According to PBE+D3(BJ), a two-dimensional crystal of Hf2TiSe6 [R-3] (layer count 1) has a cleavage energy of 0.47 J/m2.